- initially bare RuAl(110), after adsorbing 12.0 N per nm², 1.00 nm² cell: r2SCAN+rVV10 (remark: a rebuilt layer, which a real surface needn't reach; from a provisional projection; r2SCAN+rVV10's magnetism here may be an artefact) mean ICOHP of the intact Ru–Al back bonds before modification, for surface Ru bonded to 1 N of the added atoms -1.77 eV, mean ICOHP of the intact Ru–Al back bonds after modification, for surface Ru bonded to 1 added N -1.48 eV